DFT results

When LiTiIr2 (space group Fm-3m) is calculated with DFT (PBE) (remark: doubtful: it includes the strain energy of another functional's geometry), the heat of formation is -0.7 eV/atom.